C (Fd-3m), Ge on C's site next to N on C's site, charge 0, spin 1/2, about Cs symmetry, nucleus: N with 2 C at 1.43 Å and 1 Ge at 1.73 Å, part of the defect, 2.02 Å from the atom with the most spin
functional: hybrid DFT (HSE06)
atomic p spin population ρp (PAW sphere): 0.125 electrons

ordered GeSe0.75S0.25 (No. 2), N_S, an ordered alloy
functional: hybrid DFT (HSE06)
remark: a lower state may be missing; a further charge may be stable; not checked against measurements
most positive thermodynamically stable charge state: 0.00 e
lowest stable defect charge state: -1 e

SiH3CH3 adsorbate on a Si/Ti-terminated (131) slab of C54-type TiSi2 (bulk axes a < b < c)
functional: RPBE//rev-vdW-DF2
remark: the same calculation in rev-vdW-DF2 missed its lab check
adsorption energy, with more negative values meaning stronger binding: -0.38 eV
E_f [CH4(g)/SiH4(g)/H2(g) reference]: -0.06 eV

bare (111)-oriented Ir, band of the antisymmetric C-H stretch of CH3 bonded to C (one mode per cell) at the reacting site after the step Pt(MeCp)Me3 → Pt(MeCp)Me2* + Me*, 1.0 nm² cell
functional: rev-vdW-DF2
remark: such values missed their lab check in r2SCAN+rVV10; other bonds also changed, which the equation doesn't show; the product may have lower forms
harmonic frequency: 3021 1/cm

adsorbate-free (0001) surface of alpha-phase Al2O3, etch step COF2(g) → COF (on 1 Al and 1 O) + F (on 1 Al), with the surface's Al-Al, Al-O and Al-O parted (COF2 breaking its C-F bond), 1.37 nm² cell
functional: HSE06-D3(BJ)//r2SCAN+rVV10
calculated band gap of the thin slab before the reaction step, including surface states: 6.16 eV
highest occupied level of the slab relative to the vacuum level before reaction: -7.43 eV
lowest unoccupied level of the slab relative to the vacuum level before reaction: -1.28 eV
calculated HOMO–LUMO gap of the thin slab at the transition state, including surface states: 5.90 eV
calculated bandgap of the thin slab with surface states in the adsorbed-product configuration: 6.03 eV

H-covered Si(110), reaction Si(SiH3)4(g) + H* → Si(SiH3)3* + SiH4(g) (exchange with a surface group; the two bonds swap partners) at a surface Si atom, 1.25 nm² cell
functional: r2SCAN+rVV10
outward dipole moment change Δμ per cell after the reaction step, relative to the surface before it, excluding any gas-phase product: -0.11 e Å

NO* on Mo(110) at an EtCp precoverage of 2.3 nm⁻², 1.75 nm² cell
functional: rev-vdW-DF2
remark: this method missed its lab check on clean surfaces
adsorption energy, with more negative values meaning stronger binding: -3.76 eV

N_O in amorphous In-Ga-Zn-O (In:Ga:Zn = 2:2:1), at an O site originally bonded to Ga at 1.85 Å, Ga at 1.86 Å, In at 2.25 Å
functional: hybrid DFT (HSE06)
remark: a learned potential made the glass; not checked against measurements, and a related check on crystals missed; one site in one model; includes a lasting rearrangement of the glass
charge-state transition level (1+/1-) referenced to the VBM: 1.88 eV

titanium boride TiB2 (No. 191), Au impurity, rich limits set by the pure elements or spontaneous vacancies, ignoring other compounds
functional: PBEsol on r2SCAN geometries
remark: the same calculation in r2SCAN missed its lab check; may not be converged with the cell's size; this route is in doubt
Q (V_Ti mechanism, equilibrium, Ti-rich, from the most stable site): 12.82 eV
B-rich equilibrium activation enthalpy of diffusion via V_Ti, with its most stable site as the zero of energy: 7.08 eV

WSi2 (C11b), (114)[1-10] symmetric tilt GB, Ru on Si site, one solute atom per 0.82 nm²
functional: DFT-PBEsol
remark: not checked against measurements; the fracture surfaces are metastable
Rice-Wang strengthening energy per solute atom (positive = strengthening, negative = embrittling), solute in its most stable site on either fracture surface: 1.08 eV

an N vacancy with added 2 F near the interface of Al2O3 on Al0.25Ga0.75N(0001), 1.5 Å into the Al0.25Ga0.75N from interface 1, the Ga face, (0001), of Al0.25Ga0.75N against Al2O3
functional: hybrid DFT (HSE06)
remark: one site in one model; the defect moves or rebonds away from this site; not checked against measurements
binding energy (positive if bound) relative to 2 separate atoms of interstitial F 5.1 Å into the Al0.25Ga0.75N (Fermi level at the CBM of Al0.25Ga0.75N): 4.78 eV

MoSi2 (P6222), C40 structure, in tension along [0001], other stresses relaxed
functional: DFT (r2SCAN)
remark: treated as a metal, though r2SCAN gives it a small gap; past the first instability in r2SCAN
lateral strain in the [2-1-10] direction at 15% elongation: -2.7 %
lateral strain in the [2-1-10] direction at 17.5% elongation: -2.9 %
lateral strain in the [2-1-10] direction at 20% elongation: -3.1 %
lateral strain in the [2-1-10] direction at 22.5% elongation: -3.2 %
lateral strain in the [2-1-10] direction at 25% elongation: -3.3 %
lateral strain in the [2-1-10] direction at 27.5% elongation: -3.5 %

ZrSi2 (Cmcm), free-standing 0.48 nm thick (110) film, 8 atomic layers, both faces Si-terminated and cut 0.37 Å above the next Si layer
functional: DFT (r2SCAN)
remark: not checked against measurements; partly reconstructed from the ideal cut
formation energy per atom relative to the bulk compound at 0 K (chemical potential of excess atoms taken from silicon in the diamond structure): 0.653 eV per atom
excess energy per unit nominal surface area at 0 K with diamond-structure silicon as the reference for surplus atoms: 1.49 J m-2

zinc-blende ZnS(110) with 2/3 ML molecular H2S and 1/3 ML dissociated H2S (SH + H), ML counted per top Zn, reaction S-H* + InMe3 → S-InMe2* + CH4 (first ligand exchange), 1.22 nm² cell
functional: r2SCAN+rVV10
ΔE_ZPE of the intrinsic activation barrier (adsorbed state → TS): -0.07 eV
ZPE correction to the transition state energy, referenced to the separated reactants: -0.05 eV
ΔE_ZPE of adsorption, prior to reaction: 0.02 eV
ZPE contribution to the overall reaction energy, with reactants and products both at infinite separation: 0.05 eV

bixbyite (Ia-3) In2O3 with a hydroxylated (111) face carrying bridging OH at an areal density of 3.4 nm⁻², surface In atom (bonded to 5 O; 1.5 Å below the adsorbate-free surface's top heavy atom) beside the adsorbed product of the step O-H* + Ta(NMe2)5 → O-Ta(NMe2)4* + HNMe2, coverage 0.56 per nm²
functional: PBEsol ΔSCF on r2SCAN+rVV10 geometries
remark: its lab check passed, but had no case like this; its calibration, in a metal, may not carry over; the product may have lower forms
binding energy Eb of the indium 3d5/2 level with respect to the vacuum level of the surface without adsorbates (calibrated to one measured line): 448.58 eV

zircon-type HfO4Si, B_Si-Si_Hf complex, charge -1, Cs symmetry, local vibrational mode: the highest of 3, mostly of atoms other than the defect's B, in a phonon gap
functional: DFT (r2SCAN)
fractional contribution to the kinetic energy of the mode from one oxygen atom located 1.57 Å from the defect boron: 0.50
fractional contribution to the kinetic energy of the mode from one oxygen atom located 1.53 Å from the defect boron: 0.09
fraction of the mode's kinetic energy on a nearby Si atom: 0.08
kinetic energy distribution (KED) fraction for the B atom in the defect: 0.04
proportion of the vibrational mode's kinetic energy carried by an O neighbour 1.45 Å away from the B of the defect (greater share of 2 such neighbours): 0.04
mode kinetic energy fraction on O at 1.45 Å from the defect B atom (lower value of 2 such neighbors): 0.04

solid Os(tfac)2(CO)2, molecular crystal, space group P-1, 2 formula units per primitive cell, hypothetical packing copied from the Ru analogue, an ordered model of a disordered crystal
functional: PBE0-D4//rev-vdW-DF2
remark: the same calculation in rev-vdW-DF2 missed its lab check on differences between like compounds; melting and decomposition are ignored; this method overstates metal-organics' vapor pressures, on average over tenfold
log10 of the vapor pressure in Pa at 25 °C: 0.9
log10 of the vapor pressure in Pa at 75 °C: 3.2
log10 of the vapor pressure in Pa at 125 °C: 5.0
temperature at which the vapour pressure of the solid reaches 1 Torr: 323 K

aqueous Si(OH)3-F + H2O reaction (Si-F cleavage), 6 further explicit waters, in pure water, associative path
functional: B3LYP-D4/C-PCM
remark: this method missed its lab check
Gibbs free energy at 25 °C of the upper point relative to the lower point (points taken from the ωB97M-V barrier): 52.2 kJ/mol

the reaction SiH3N(CH3)2* → SiH2N(CH3)2* + H* on Ru/Si-terminated CsCl-type RuSi(110) precovered with 12.3 F per nm², 0.97 nm² cell
functional: harmonic transition-state theory on rev-vdW-DF2
remark: this method missed its lab check on clean surfaces' barriers; the surface itself rearranges; the layer rearranges into a lower form than its reference; an adsorbed state may be short-lived; it may split as it lands; the layer has a lower arrangement that the search missed; counts from the reactant's rearranged layer; may include a further rebuilding of the surface; may be too fast, as any rise to the separated fragments isn't counted
log10 of the forward rate constant in s⁻¹ at 200 °C: 8.3
log10 of the forward rate constant in s⁻¹ at 300 °C: 9.2
log10 of the forward rate constant in s⁻¹ at 400 °C: 9.8

amorphous indium gallium oxide with an atomic In:Ga ratio of 2:1, O atom (neighbours In at 2.09 Å (which has 6 O), In at 2.19 Å (6 O), In at 2.20 Å (6 O), In at 2.30 Å (5 O); 2.88 Å from the defect) at an O vacancy (charge +2; the missing O was bonded to 4 In; nearest metals In at 1.8 Å, In at 2.3 Å, In at 2.5 Å, In at 2.8 Å and Ga at 3.5 Å), 1 eV broadening, energy scale calibrated to ZnO's measured peak
functional: LAK with a full core hole on r2SCAN geometries
remark: such values missed their lab check; a learned potential made the glass; includes a lasting rearrangement of the glass
O K-edge absorption onset at a cross section of 0.25 Mb: 531.53 eV
centroid energy of the O K-edge absorption spectrum between 528 and 548 eV: 538.43 eV
E_peak (O K-edge XAS, peak 1 of 3): 533.8 eV
photon energy of O K-edge absorption peak 2 of 3: 537.2 eV
energy of the 3rd of 3 peaks in the O K-edge XAS spectrum: 546.7 eV

the aqueous reaction NH2OH + SiH(OH)2(GeH3) → SiH(OH)2(ONH2) + GeH4, undissociated molecules at 1 mol/L in pure water, no explicit solvent
functional: LC-ωPBE-D3(BJ)/SMD//B3LYP-D4
remark: checked against only a few measurements
ΔG of reaction (25 °C): -89.2 kJ/mol

the reaction Ru(CH2CHCHCH2)(CO)3* → Ru(CH2CHCHCH2)(CO)2* + CO* on Ru(0001) precovered with 1.9 CH2CHCHCH2 per nm², 1.59 nm² cell
functional: harmonic transition-state theory on optB88-vdW//rev-vdW-DF2
remark: the same calculation in rev-vdW-DF2 missed its lab check on clean surfaces' barriers; a ligand is bound by another atom than usual; may be too fast, as any rise to the separated fragments isn't counted
log10 of the forward rate constant in s⁻¹ at 200 °C: 9.9
log10 of the forward rate constant in s⁻¹ at 300 °C: 10.5
log10 of the forward rate constant in s⁻¹ at 400 °C: 11.0

yttrium platinum germanide YPtGe2 (No. 71), r2SCAN structure, axes a < b < c
functional: hybrid DFT (HSE06)
ballistic conductance per unit area across the (001) plane: 0.253 ×10¹⁵ S/m²
ballistic conductance per unit area across the (100) plane: 0.341 ×10¹⁵ S/m²
ballistic conductance per unit area across the (010) plane: 0.190 ×10¹⁵ S/m²
ballistic conductance per unit area across the (110) plane: 0.322 ×10¹⁵ S/m²
ballistic conductance per unit area across the (101) plane: 0.340 ×10¹⁵ S/m²
ballistic conductance per unit area across the (011) plane: 0.221 ×10¹⁵ S/m²

clean m-HfO2(001), C atom (bonded to 3 H and C; one of 2 alike) of intact adsorbed Ru(EtCp)2, coverage 0.95 per nm²
functional: PBEsol ΔSCF on r2SCAN+rVV10 geometries
remark: its lab check passed, but had no case like this; the surface is metastable, as it has a lower form; partly dissociated, with a bond stretched by over 18%; a bond of the surface opens
binding energy Eb of the carbon 1s level with respect to the vacuum level of the surface without adsorbates (calibrated to one measured line): 290.21 eV

the reaction N2O* → NO* + N* on Rh(111) precovered with 1.9 (EtCp) per nm², 1.57 nm² cell
functional: r2SCAN+rVV10//rev-vdW-DF2
remark: not checked against measurements; the slab's lower magnetic state isn't used
reaction energy E_rxn, non-interacting separate adsorbates: -1.83 eV

interphase-boundary diffusion of Al along coincidence-matched Mo(110)/Ti-terminated TiN(111), matched at 14:13 surface cells, rotated by 0.8°, TiN strained by 0.2% and -2.7%
functional: DFT-PBEsol
remark: the same calculation in r2SCAN missed its lab check; an idealized interface; may depend on the cell's width
activation energy in the easiest direction minus the bulk value: -0.27 eV
ΔQ + E_seg for the direction of lowest activation energy, with ΔQ = Qgb − Q_bulk: -0.38 eV

amorphous gallium zinc oxide with an atomic Ga:Zn ratio of 1:1, Zn atom (bonded to 4 O; 2.69 Å from the defect) at interstitial H (charge +1; as a hydroxyl; nearest metals Ga at 2.4 Å, Zn at 2.6 Å, Zn at 2.6 Å, Ga at 2.6 Å and Zn at 2.7 Å)
functional: LAK on r2SCAN geometries
remark: such values missed their lab check; a learned potential made the glass
⁶⁷Zn NMR quadrupolar coupling parameter C_Q: -13.3 MHz

Cl substituting for Co at the coincidence interface of B20 CoSi(001) with Ru(0001), one solute atom per 0.96 nm², matched at 5:15 surface cells, rotated by 11.6°, Ru strained by 2.5% and -1.4%
functional: DFT-PBEsol
remark: the same calculation in r2SCAN missed its lab check; an idealized interface, with no sites tried inside the Ru; the interface was relaxed in a higher electronic state; the conductor would break within itself first
Δ(2γ_int) per solute atom in the Rice-Wang model, solute on the Ru fracture surface (negative = embrittling): -4.98 eV

a-Si3N4 with NH2 and NH (reconstructed) + 3.4 HF nm⁻², recoil ejection of SiF(NH2) from the surface, kick along the outward normal to the group SiF(NH2) as a whole, which has 2 Si-N bonds to the surface and whose Si lies 2.02 Å below the highest atom, 1.16 nm² cell at 0 K
functional: r2SCAN+rVV10 on r2SCAN geometries
remark: not checked against measurements; a learned potential made the glass
ΔE for removal of neutral SiF(NH2) to infinity (all atoms frozen): 8.89 eV

the reaction Me-amd* → CH3NC(CH3)NCH2* + H* on Cu(111), Me-amd: N,N'-dimethylacetamidinate
functional: RPBE//rev-vdW-DF2
remark: not checked against measurements
reaction energy E_rxn, non-interacting separate adsorbates: 0.85 eV

HCOOH* on Pt(111)
functional: detailed balance with unit sticking on r2SCAN+rVV10//rev-vdW-DF2
remark: the same calculation in rev-vdW-DF2 missed its lab check on binding energies
base-10 logarithm of the desorption rate constant in s⁻¹ at 200 °C: 8.0
base-10 logarithm of the desorption rate constant in s⁻¹ at 300 °C: 9.4
base-10 logarithm of the desorption rate constant in s⁻¹ at 400 °C: 10.4

Ag (No. 225), N_i, under 1 bar each of NH3 and H2, if no compound forms
functional: RPBE on rescaled r2SCAN geometries
remark: the same calculation in r2SCAN missed its lab check on heats of solution
log₁₀ ceq (dissolved N atoms per host atom, T = 100 °C): -52.6
log₁₀ ceq (dissolved N atoms per host atom, T = 400 °C): -28.4
log₁₀ ceq (dissolved N atoms per host atom, T = 800 °C): -17.0